Computed values

cadmium gallium oxide spinel, neutral Ga vacancy defect (VGa), 28-site supercell, all Δμ = 0 relative to the elemental phases by PET-OMat-S+D3(BJ) (machine-learned potential) => formation energy E_f 8.81 eV
monoclinic InAl4P5 (space group Cm, No. 8), neutral Al interstitial (Al(i)), 30-site supercell, all Δμ = 0 relative to the elemental phases by DFT-LDA (remark: doubtful: it includes the strain energy of another functional's geometry) => formation energy E_f 3.22 eV
monoclinic Ta3Ti2C5 (space group C2/m, No. 12), neutral C vacancy defect (VC) (site 3 of 3), 30-site supercell, all Δμ = 0 relative to the elemental phases by LAK (remark: doubtful: it includes the strain energy of another functional's geometry) => formation energy E_f 0.78 eV
wurtzite boron monophosphide, neutral P antisite on the B site (PB), supercell size: 36 atoms, chemical potential limit: P-rich by PBE+D4 (remark: doubtful: it includes the strain energy of another functional's geometry) => formation energy E_f 2.58 eV
monoclinic Ge2Si7C3 (space group Cm, No. 8), neutral Ge antisite on the C site (GeC) (site 1 of 3), 36-site supercell, all Δμ = 0 relative to the elemental phases by r²SCAN => formation energy E_f -0.99 eV
Ga4Se3S (space group P3m1), neutral Ga interstitial, 32-atom cell, from the pure elements by PET-MAD-S 1.6+D3(BJ) (machine-learned potential) => formation energy E_f 1.64 eV
tetragonal tungsten silicide (space group I4/mmm, No. 139), neutral Si antisite on the W site (SiW), supercell size: 27 atoms, chemical potential limit: Si-rich by revPBE (remark: doubtful: it includes the strain energy of another functional's geometry) => formation energy E_f 3.79 eV
monoclinic Mo3ReS4Te4 (space group Pm, No. 6), neutral Te vacancy defect (VTe) (site 2 of 4), 24-site supercell, all Δμ = 0 relative to the elemental phases by DFT-LDA (remark: doubtful: it includes the strain energy of another functional's geometry) => formation energy E_f 1.92 eV
rhombohedral CdHgTe2 (space group R3m, No. 160), neutral Hg antisite on the Te site (HgTe) (next to 3 Cd and 1 Hg), 28-site supercell, all Δμ = 0 relative to the elemental phases by MACE-MPA-0 (machine-learned potential) => formation energy E_f 1.81 eV
Ba2ZrHfO6 (space group P4/mmm), neutral Ba interstitial, 30-atom cell, from the pure elements by revPBE (remark: doubtful: it includes the strain energy of another functional's geometry) => formation energy E_f 12.07 eV
orthorhombic GeSiO4 (space group Pmmm, No. 47), neutral Si vacancy defect (VSi) (site 1 of 2), 36-site supercell, all Δμ = 0 relative to the elemental phases by GGA-PBEsol => formation energy E_f 14.26 eV
hexagonal La2O3 (space group P-3m1), neutral O vacancy (4-fold site), 30-atom cell, La-rich by GGA-PBEsol => formation energy E_f 0.81 eV
trigonal CdMgS2 (space group P3m1, No. 156), neutral interstitial O atom (O(i)), 36-site supercell, all Δμ = 0 relative to the elemental phases by r²SCAN+D4 => formation energy E_f -0.63 eV
Zn4ZrP2As2 (space group P4/mmm), neutral As-on-Zn antisite, 36-atom cell, from the pure elements by GGA-PBE => formation energy E_f 1.78 eV
rhombohedral Mg2Sn2As3 (space group R3m, No. 160), neutral Mg vacancy defect (VMg) (3-fold site), 28-site supercell, all Δμ = 0 relative to the elemental phases by GGA-PBE => formation energy E_f 1.13 eV
tetragonal TiRuO4 (space group P-42_1m, No. 113), neutral O vacancy defect (VO) (next to 2 Ru and 1 Ti), 24-site supercell, all Δμ = 0 relative to the elemental phases by MACE-MPA-0 (machine-learned potential) => formation energy E_f 3.50 eV
trigonal SnSi4C5 (space group P3m1, No. 156), neutral interstitial Li atom (Li(i)), 30-site supercell, all Δμ = 0 relative to the elemental phases by PBE+D3(BJ) (remark: doubtful: it includes the strain energy of another functional's geometry) => formation energy E_f 1.66 eV
rhombohedral zirconium chloronitride (space group R-3m, No. 166), neutral Cl interstitial (Cl(i)), 24-site supercell, all Δμ = 0 relative to the elemental phases by PET-OMat-S+D3(BJ) (machine-learned potential) => formation energy E_f 2.43 eV
CuPt-ordered GaAlAs2 (space group R3m), neutral As vacancy (next to 3 Al and 1 Ga), 64-atom cell, from the pure elements by GGA-PBE (remark: doubtful) => formation energy E_f 3.76 eV
rhombohedral zinc germanium diarsenide (space group R3m, No. 160), neutral As antisite on the Ge site (AsGe), 28-site supercell, all Δμ = 0 relative to the elemental phases by GGA-PBEsol => formation energy E_f 0.74 eV
trigonal LiCaP (space group P31m, No. 157), neutral P vacancy defect (VP) (next to 3 Ca and 6 Li), 27-site supercell, all Δμ = 0 relative to the elemental phases by GGA-PBEsol => formation energy E_f 4.16 eV
Pt (space group Fm-3m), neutral H interstitial, 27-atom cell, from the pure elements by GGA-PBEsol => formation energy E_f 0.47 eV
Hf3ZrO8 (space group I-42m), neutral H interstitial, 24-atom cell, from the pure elements by r²SCAN => formation energy E_f 3.19 eV
rhombohedral RbLuS2 (space group R-3m, No. 166), neutral S interstitial (S(i)), 28-site supercell, all Δμ = 0 relative to the elemental phases by GGA-PBE => formation energy E_f 1.51 eV
hexagonal WMo3N4 (space group P-6m2, No. 187), neutral Mo vacancy defect (VMo) (site 2 of 2), 32-site supercell, all Δμ = 0 relative to the elemental phases by MACE-MPA-0 (machine-learned potential) => formation energy E_f 0.44 eV
TiNbB2 (space group Amm2), neutral H interstitial, 28-atom cell, from the pure elements by r²SCAN => formation energy E_f -0.20 eV
cristobalite-type boron arsenate, neutral As antisite on the B site (AsB), 30-site supercell, all Δμ = 0 relative to the elemental phases by r²SCAN => formation energy E_f 5.58 eV
rhombohedral HfTiC2 (space group R-3m, No. 166), neutral interstitial N atom (N(i)), 28-site supercell, all Δμ = 0 relative to the elemental phases by GGA-PBEsol (remark: doubtful: it includes the strain energy of another functional's geometry) => formation energy E_f 2.36 eV
monoclinic BiSb3Te6 (space group Cm, No. 8), neutral Sb vacancy defect (VSb) (site 2 of 3), 30-site supercell, all Δμ = 0 relative to the elemental phases by PBE+D4 => formation energy E_f 1.27 eV
trigonal PdNi2 (space group P-3m1, No. 164), neutral interstitial O atom (O(i)), supercell size: 27 atoms, chemical potential limit: Pd-rich by r²SCAN+rVV10 (remark: doubtful: it includes the strain energy of another functional's geometry) => formation energy E_f -1.00 eV
trigonal WZrS3Se (space group P3m1, No. 156), neutral W vacancy defect (VW), 24-site supercell, all Δμ = 0 relative to the elemental phases by PBE+D3(BJ) => formation energy E_f 4.96 eV
cubic Zr3Ni3Sb4 (space group I-43d, No. 220), neutral Ni antisite on the Zr site (NiZr), 40-site supercell, all Δμ = 0 relative to the elemental phases by GGA-PBEsol => formation energy E_f 3.87 eV